Relaxed structures from a DFT study of an As vacancy near the interface of HfO2 on GaAs(110)

They can include metastable forms and reference structures, such as a clean host or a free molecule. Learned potentials proposed many of the starting structures, and made any amorphous part.

A periodic cell (As95Ga96H8Hf78O156, charge -3), relaxed in HSE06:
433
Lattice="11.3358 12.0234 0 -11.3358 12.0234 0 -0.0142 0.5917 27.5038" pbc="T T T"
As 7.072 12.144 0.017
Ga -3.11 14.293 0.111
Ga 8.241 14.297 0.147
As -10.083 12.131 0.323
As 1.261 12.128 0.3
As -4.425 16.398 0.273
As 6.916 16.398 0.293
As 1.324 4.044 0.444
Ga 2.849 14.069 0.441
As 1.342 16.064 0.434
Ga -2.634 10.38 0.482
Ga 8.715 10.379 0.508
Ga -8.491 14.075 0.464
Ga -8.66 10.161 0.586
Ga 2.675 10.155 0.581
Ga -2.824 18.188 0.633
Ga -2.812 6.164 0.653
As 1.3 8.081 0.716
As -3.986 8.317 0.662
As 7.349 8.324 0.66
As 1.302 20.103 0.719
Ga 2.64 6.025 0.806
Ga 2.644 18.052 0.804
As -1.496 2.179 2.224
Ga -5.478 12.225 2.193
Ga 5.87 12.211 2.225
As -1.512 14.2 2.185
As 4.324 10.245 2.382
As -7.016 10.252 2.384
Ga 0.025 12.25 2.402
As -7.04 14.14 2.449
As 4.313 14.143 2.423
Ga -5.669 16.185 2.411
Ga 5.68 16.199 2.433
Ga 0.058 0.236 2.461
Ga 0.014 4.079 2.518
As 4.33 6.205 2.51
Ga -5.626 8.249 2.523
Ga 5.711 8.236 2.524
Ga -0.022 16.111 2.462
As 4.333 18.233 2.511
As -1.365 6.129 2.582
As -1.368 10.247 2.552
As -1.376 18.166 2.562
As -1.355 22.283 2.578
Ga -0.073 8.197 2.714
Ga -0.07 20.227 2.717
As -4.26 12.195 4.338
Ga -2.831 14.182 4.295
Ga 2.871 10.235 4.416
Ga -8.452 10.271 4.44
As 1.436 12.238 4.426
As 7.104 12.202 4.371
Ga 8.564 14.182 4.361
As -4.261 16.173 4.412
As 1.469 16.18 4.411
As 7.1 16.168 4.438
As 1.494 4.128 4.464
Ga -2.84 6.154 4.541
Ga 2.874 6.16 4.519
As -4.223 8.194 4.515
As 7.118 8.206 4.516
Ga -2.843 10.23 4.507
As -9.877 12.268 4.487
Ga 2.922 14.185 4.451
Ga -2.869 18.171 4.509
Ga 2.86 18.218 4.501
As 1.487 8.196 4.555
Ga 8.53 10.229 4.55
Ga -8.31 14.182 4.591
As 1.487 20.249 4.56
Ga -5.699 12.302 6.348
As -1.422 14.207 6.335
As -1.344 2.187 6.377
As 4.259 10.203 6.438
Ga 0.006 12.216 6.449
Ga 5.697 12.191 6.388
Ga -5.707 16.087 6.426
Ga 0.016 16.195 6.397
Ga 0.142 4.171 6.55
As -1.365 6.153 6.488
As 4.279 6.151 6.516
Ga -5.683 8.238 6.491
Ga 0.02 8.183 6.531
Ga 5.654 8.169 6.489
As -7.083 10.241 6.464
As -1.377 10.188 6.47
As 4.278 14.191 6.481
Ga 5.69 16.197 6.462
As -1.387 18.217 6.451
As 4.283 18.212 6.496
Ga 0.02 20.227 6.537
As -1.343 22.264 6.521
Ga -11.188 12.24 6.623
As -7.177 14.184 6.737
As -4.211 12.149 8.312
As 1.655 3.962 8.445
Ga 2.82 10.207 8.448
As 7.129 12.189 8.373
Ga -2.868 14.202 8.35
Ga 8.553 14.205 8.372
As -4.243 16.231 8.403
As 1.447 16.209 8.386
Ga -2.828 18.205 8.44
Ga 2.773 6.111 8.504
Ga -2.821 6.196 8.466
As -4.244 8.2 8.475
As 1.445 8.181 8.508
As 7.089 8.204 8.477
Ga -2.789 10.186 8.48
Ga 8.549 10.175 8.506
Ga -8.586 10.285 8.464
As 1.397 12.206 8.487
Ga 2.833 14.187 8.473
As 7.103 16.197 8.46
Ga 2.853 18.216 8.503
As 1.443 20.208 8.515
As -9.707 12.434 8.582
Ga -5.751 12.176 10.219
As -1.325 2.202 10.344
Ga 0.123 4.214 10.283
Ga 5.676 12.193 10.339
As -1.391 14.225 10.331
Ga -5.831 16.202 10.302
Ga 0.035 16.214 10.367
Ga 5.629 16.188 10.441
As -1.405 6.161 10.457
As 4.23 6.26 10.505
Ga 0.04 8.138 10.519
Ga -5.708 8.214 10.454
Ga 5.619 8.247 10.453
As -7.155 10.158 10.45
As -1.352 10.156 10.508
As 4.19 10.241 10.472
Ga -11.259 12.178 10.462
Ga -0.008 12.21 10.535
As 4.235 14.174 10.485
As -1.425 18.191 10.453
As 4.255 18.204 10.528
Ga 0.035 20.158 10.524
As -1.346 22.18 10.518
Ga -7.095 14.159 10.553
As -4.117 12.16 12.132
As 7.285 12.181 12.203
Ga -2.92 14.287 12.222
Ga 8.518 14.298 12.237
Ga -2.96 6.217 12.347
As 1.503 16.187 12.337
Ga -3 18.197 12.342
As 1.45 4.171 12.358
As -4.395 16.204 12.368
As 7.031 16.207 12.443
As -4.325 8.227 12.458
As 7 8.214 12.459
Ga -2.797 10.139 12.487
Ga 8.552 10.096 12.488
Ga -8.604 10.224 12.478
Ga 2.72 10.203 12.492
Ga -8.526 14.124 12.514
Ga 2.951 6.106 12.631
As 1.446 8.103 12.568
As 1.348 12.23 12.634
Ga 2.894 14.149 12.577
Ga 2.948 18.165 12.646
As 1.442 20.141 12.571
As -10.043 12.201 12.666
Ga -5.677 12.104 13.901
Ga 5.677 12.09 13.92
As -1.347 2.327 14.236
Ga -0.062 4.519 14.16
As -1.372 14.348 14.18
Ga -0.042 16.497 14.152
As -1.708 6.27 14.424
Ga -0.166 8.202 14.41
As -7.195 10.229 14.414
As 4.147 10.231 14.41
As -1.691 18.253 14.393
Ga -0.178 20.21 14.409
Ga 5.623 8.225 14.51
Ga -5.704 8.252 14.507
As -7.043 14.06 14.545
Ga -5.668 16.147 14.499
Ga 5.685 16.18 14.518
Ga -0.229 12.236 14.609
Ga 11.095 12.196 14.622
As 4.342 14.075 14.557
As -1.551 10.197 14.684
As -1.588 22.19 14.701
As 4.271 6.16 14.765
As 4.28 18.201 14.758
H -2.395 14.394 15.296
H 8.899 14.383 15.289
O 1.087 5.031 15.482
O 1.103 17.034 15.465
O -4.856 11.705 15.585
O 6.468 11.691 15.605
H -4.756 8.456 15.74
H 6.567 8.457 15.741
O -4.332 16.143 15.96
O 7.005 16.153 15.973
O 0.395 8.021 16.321
O 0.39 20.03 16.318
O 0.065 0.721 16.529
O 0.076 12.772 16.51
Hf -6.978 11.966 16.583
Hf 4.365 11.95 16.601
Hf -3.021 5.61 16.73
Hf -3.022 17.626 16.715
Hf 1.561 6.264 16.818
Hf 1.567 18.278 16.805
O -2.687 7.913 17.225
O -2.686 19.926 17.213
O -2.285 3.816 17.316
Hf -1.107 9.08 17.317
O -2.274 15.842 17.297
Hf -1.111 21.097 17.314
O -4.807 6.307 17.443
Hf -4.128 11.605 17.37
Hf 7.219 11.611 17.386
O -4.806 18.323 17.438
O -8.611 10.778 17.477
O 2.731 10.779 17.48
O -8.262 13.234 17.476
O -5.479 13.22 17.472
O 3.08 13.236 17.467
O 5.859 13.226 17.472
Hf -0.95 2.327 17.62
O 3.237 7.509 17.634
Hf -0.951 14.356 17.627
Hf -4.423 14.892 17.618
Hf 6.924 14.895 17.63
O 3.237 19.528 17.634
O 2.89 4.93 17.709
O -2.803 13.336 17.712
O 8.53 13.333 17.713
O 2.897 16.95 17.7
O -5.972 10.524 17.753
O 5.364 10.527 17.771
O -2.373 10.665 17.817
O 8.966 10.662 17.826
O -6.247 15.811 17.871
O 5.095 15.814 17.876
Hf 4.63 5.956 17.993
Hf 4.632 17.981 18.005
O 0.268 5.579 18.098
Hf -10.042 12.213 18.059
Hf 1.295 12.22 18.053
O 0.275 17.596 18.085
O 1.072 2.482 18.206
O 1.079 14.503 18.207
Hf -8.135 15.063 18.383
Hf 3.209 15.062 18.384
Hf -7.635 9.323 18.459
Hf 3.7 9.317 18.468
O -2.614 5.963 18.736
O 0.057 10.445 18.664
O -2.612 17.977 18.725
O 0.053 22.465 18.675
Hf -3.913 7.575 18.923
Hf -3.912 19.591 18.913
O -0.523 0.962 19.135
O -0.715 7.969 19.064
O -0.519 12.981 19.129
O -0.721 19.986 19.062
O -6.061 7.761 19.232
O 5.275 7.76 19.226
O -4.092 11.797 19.489
O 7.25 11.798 19.495
Hf -2.022 11.728 19.579
Hf 9.323 11.724 19.591
Hf -0.791 17.98 19.642
O -0.922 3.485 19.688
Hf -0.793 5.963 19.655
O -4.184 15.255 19.66
O 7.154 15.255 19.671
O -0.919 15.505 19.675
O 2.147 9.099 19.862
O -3.67 9.278 19.886
O 7.659 9.274 19.874
O 2.148 21.121 19.86
O -9.407 12.719 19.991
O 1.935 12.718 19.983
O -6.431 17.266 19.985
O 4.902 17.267 19.992
O 2.248 3.762 20.055
O -7 14.18 20.05
O 4.339 14.18 20.052
O 2.252 15.787 20.051
O -7.127 10.368 20.207
O 4.208 10.367 20.214
Hf 0.711 2.43 20.43
Hf 0.155 9.189 20.366
Hf 0.715 14.453 20.425
Hf 0.155 21.204 20.366
Hf -5.06 10.491 20.65
Hf 6.276 10.486 20.65
O -4.09 6.824 20.828
O -4.089 18.845 20.819
Hf -2.56 3.407 20.934
Hf -2.562 15.433 20.922
O -2.404 13.293 20.969
O 8.933 13.289 20.982
Hf -5.812 15.493 20.965
Hf 5.524 15.492 20.975
O 0.664 6.384 21.065
O -1.225 10.624 21.073
O 0.664 18.41 21.056
O -1.222 22.642 21.082
O -1.941 5.301 21.238
Hf 5.258 6.817 21.243
Hf -7.849 12.631 21.245
Hf 3.489 12.628 21.244
O -1.937 17.324 21.227
Hf 5.258 18.843 21.25
O 3.287 7.077 21.451
O 3.286 19.102 21.452
Hf 2.265 5.17 21.57
O -5.922 12.11 21.619
O 5.417 12.111 21.616
Hf 2.265 17.196 21.565
O -1.281 8.064 21.682
Hf -8.219 9.175 21.733
Hf 3.116 9.172 21.738
O -1.284 20.086 21.686
O -6.057 8.839 21.882
O 5.281 8.836 21.879
O 0.16 1.298 22.085
O 0.9 3.7 22.12
O 0.163 13.32 22.076
O 0.9 15.723 22.113
O -4.12 16.362 22.114
O 7.214 16.361 22.127
O 1.135 8.93 22.225
O 1.136 20.952 22.224
O -3.81 10.859 22.343
O 7.525 10.856 22.343
O -7.232 16.302 22.251
O 4.101 16.301 22.255
Hf -3.171 6.266 22.587
O -8.285 11.069 22.557
O 3.051 11.069 22.558
O -8.446 13.896 22.597
O 2.891 13.895 22.595
Hf -3.167 18.293 22.577
Hf -2.142 9.587 22.738
O -5.411 14.345 22.709
O 5.924 14.344 22.716
Hf -2.138 21.611 22.746
O -2.018 15.021 22.845
O -2.021 2.997 22.859
Hf -1.665 12.93 22.857
Hf 9.671 12.93 22.871
Hf 0.197 7.256 23.063
Hf 0.198 19.281 23.062
O -5.465 6.517 23.177
O -5.463 18.542 23.17
O -3.597 8.278 23.333
O -3.594 20.3 23.333
O 1.78 5.902 23.388
Hf -5.079 12.28 23.406
Hf 6.256 12.279 23.405
O 1.779 17.926 23.382
O -1.355 6.072 23.626
O -1.352 18.093 23.617
Hf 0.955 2.417 23.745
Hf 0.956 14.439 23.738
O -1.306 11.154 23.79
O -1.308 23.178 23.803
Hf -5.539 8.653 23.913
Hf 5.8 8.651 23.91
O 3.528 8.852 23.949
O -7.808 8.853 23.951
O -3.422 13.168 24.032
O 7.909 13.166 24.045
Hf -7.11 15.066 23.968
Hf 4.225 15.065 23.971
Hf -3.733 15.211 24.007
Hf 7.604 15.21 24.026
O -1.082 8.613 24.181
O -1.08 20.634 24.184
O -5.797 10.609 24.301
O 5.538 10.607 24.299
O -3.528 5.329 24.486
O -6.747 12.977 24.485
O 4.589 12.974 24.487
O -3.527 17.352 24.472
O -0.614 1.452 24.614
Hf -7.92 11.376 24.553
Hf 3.415 11.372 24.553
O -0.614 13.474 24.602
O -9.615 12.438 24.669
O 1.722 12.439 24.661
O 2.424 3.225 24.835
O 4.01 5.04 24.795
O 2.421 15.25 24.833
O 4.009 17.065 24.796
O 0.182 4.239 24.899
O 0.182 16.266 24.896
O -5.411 15.563 25.009
O 5.922 15.563 25.018
O 0.882 7.29 25.165
Hf -5.515 17.707 25.198
Hf 5.818 17.709 25.205
O 0.885 19.313 25.163
Hf 2.033 5.254 25.298
O 0.96 9.882 25.328
Hf 2.031 17.283 25.291
O 0.957 21.905 25.335
Hf -1.518 5.1 25.385
Hf -0.028 11.675 25.396
Hf -1.523 17.124 25.374
Hf -0.026 23.703 25.413
O -5.642 7.625 25.559
O 5.695 7.624 25.555
Hf 2.545 8.543 25.682
Hf 2.545 20.571 25.683
O -2.517 3.386 25.79
O -2.517 15.406 25.77
Hf -0.602 8.582 26.087
Hf -0.6 20.606 26.09
O -7.918 10.324 26.309
O 3.42 10.319 26.31
O 3.11 6.773 26.416
O 3.113 18.8 26.417
O -1.592 6.795 26.57
O -1.32 10.438 26.59
O -1.592 18.816 26.562
O -1.319 22.459 26.605
H -7.457 14.646 26.796
H 3.891 14.64 26.782
H -4.894 8.848 26.966
H 6.443 8.882 26.963
As -4.289 12.731 27.486
